[r2SCAN+rVV10] shorted thin-film capacitor of wurtzite-structured GaN(0001) with C-terminated TiC(111) as top and bottom electrodes, 8 cation planes thick, rock-salt TiC strained to fit the film, single domain (remark: not checked against measurements; an interface reacted; a band edge is near the Fermi level in r2SCAN+rVV10, so carriers may spill into the film): electric field in the film perpendicular to the interfaces (positive in the polarisation direction) = 9.2 MV/cm
[LDA on r2SCAN+rVV10 geometries] shorted BaTiO₃-based FeCAP (P4mm phase, (001) orientation) with Rh(001) electrodes, 17 cation planes thick, ending in TiO2, fcc Rh strained to fit the film, abrupt single-domain model (remark: not checked against measurements; carriers spilled into the film in r2SCAN+rVV10, so barriers and fields reflect a pinned band edge, not the interface): electric field in the film perpendicular to the interfaces (positive in the polarisation direction) = -1.6 MV/cm
[RPBE on r2SCAN+rVV10 geometries] a shorted capacitor of polar (Pca21) HfO2 (001) between Nb-ended NbN(111) electrodes, 8 cation planes thick, rock-salt NbN strained to fit the film, abrupt single-domain model, polarization counted from cubic fluorite (remark: not checked against measurements): electric field in the film perpendicular to the interfaces (positive in the polarisation direction) = 3.5 MV/cm
[LDA on r2SCAN+rVV10 geometries] short-circuited Ru(0001)/Pca2_1-Hf₀.₅Zr₀.₅O₂(111)/Ru(0001) heterostructure, 6 cation planes thick, ordered alloy, hcp Ru strained to fit the film, abrupt single-domain model, polarization counted from cubic fluorite, with 1/2 O added for each outermost cation at its top interface, polarized away from the top interface (remark: not checked against measurements): electric field in the film perpendicular to the interfaces (positive in the polarisation direction) = -1.5 MV/cm
[PBEsol on r2SCAN+rVV10 geometries] SrRuO₃/t-PbTiO₃ (P4mm)/SrRuO₃ (001) junction with SrO-terminated electrodes at zero bias (short circuit), 17 cation planes thick, ending in TiO2, cubic perovskite SrRuO3 strained to fit the film, abrupt single-domain model, with Sn in place of all the outermost cations at its top interface, polarized away from the top interface (remark: not checked against measurements; sensitive to spin; carriers spilled into the film in r2SCAN+rVV10, so barriers and fields reflect a pinned band edge, not the interface): electric field in the film perpendicular to the interfaces (positive in the polarisation direction) = -3.8 MV/cm
[LDA on r2SCAN+rVV10 geometries] a shorted capacitor of polar (Pca21) Hf0.5Zr0.5O2 (001) between W(110) electrodes, 8 cation planes thick, ordered alloy, bcc W strained to fit the film, abrupt single-domain model, polarization counted from cubic fluorite, with Al in place of all the outermost cations and 1/2 O removed for each outermost cation at its top interface, polarized toward the top interface (remark: not checked against measurements): electric field in the film perpendicular to the interfaces (positive in the polarisation direction) = -0.8 MV/cm
[RPBE on r2SCAN+rVV10 geometries] shorted thin-film capacitor of wurtzite-structured Al₀.₇₅Sc₀.₂₅N(0001) with Zr-terminated ZrN(111) as top and bottom electrodes, 8 cation planes thick, ordered alloy with zigzag chains of the rarer cation, rock-salt ZrN strained to fit the film, abrupt single-domain model (remark: not checked against measurements; a band edge is near the Fermi level in r2SCAN+rVV10, so carriers may spill into the film): electric field in the film perpendicular to the interfaces (positive in the polarisation direction) = 6.2 MV/cm
[PBEsol on r2SCAN+rVV10 geometries] a shorted capacitor of wurtzite AlN (0001) between Zr-ended ZrB2(0001) electrodes, 8 cation planes thick, AlB2-type ZrB2 strained to fit the film, abrupt single-domain model (remark: not checked against measurements): electric field in the film perpendicular to the interfaces (positive in the polarisation direction) = 11.7 MV/cm
[RPBE on r2SCAN+rVV10 geometries] a shorted capacitor of polar (Pca21) Hf0.5Zr0.5O2 (001) between VN(110) electrodes, 8 cation planes thick, ordered alloy, rock-salt VN strained to fit the film, single domain, polarization counted from cubic fluorite (remark: not checked against measurements; the electrode is strained by up to 6.4%; an electrode reconstructed; an interface reacted): electric field in the film perpendicular to the interfaces (positive in the polarisation direction) = -1.6 MV/cm
[r2SCAN+rVV10] short-circuited SrIrO₃(001)/wurtzite AlN(0001)/SrIrO₃(001) capacitor with SrO-terminated electrodes, 8 cation planes thick, cubic perovskite SrIrO3 strained to fit the film, abrupt single-domain model (remark: not checked against measurements; an electrode reconstructed; carriers spilled into the film in r2SCAN+rVV10, so barriers and fields reflect a pinned band edge, not the interface): electric field in the film perpendicular to the interfaces (positive in the polarisation direction) = -17.6 MV/cm
[RPBE on r2SCAN+rVV10 geometries] a shorted capacitor of polar (Pca21) HfO2 (111) between Ru(0001) electrodes, 6 cation planes thick, hcp Ru strained to fit the film, abrupt single-domain model, polarization counted from cubic fluorite (remark: not checked against measurements): electric field in the film perpendicular to the interfaces (positive in the polarisation direction) = 1.3 MV/cm
[PBEsol on r2SCAN+rVV10 geometries] a shorted capacitor of polar (Pca21) HfO2 (001) between VO2-ended SrVO3(001) electrodes, 8 cation planes thick, cubic perovskite SrVO3 strained to fit the film, abrupt single-domain model, polarization counted from cubic fluorite (remark: not checked against measurements; the electrode is strained by up to 7.2%; an electrode reconstructed; sensitive to spin): electric field in the film perpendicular to the interfaces (positive in the polarisation direction) = 3.3 MV/cm